{"compound": "CuInTe2 (copper indium ditelluride)", "space_group": "Pmn21", "method": "HSE06", "remark": "doubtful: it includes the strain energy of another functional's geometry", "energy relative to the I-42d phase [meV atom⁻¹]": 55.16}